Simulation summary

At the r2SCAN level, orthorhombic cobalt nickel germanide (CoNiGe2) in Pmn21 shows a mass density of 8.36 g/cc, an energy above the lowest-energy combination of other phases of 6 meV per atom, a cohesive energy per atom of 4.46 eV per atom and an electronic density of states at the Fermi level N(EF) of 0.25 per eV per atom.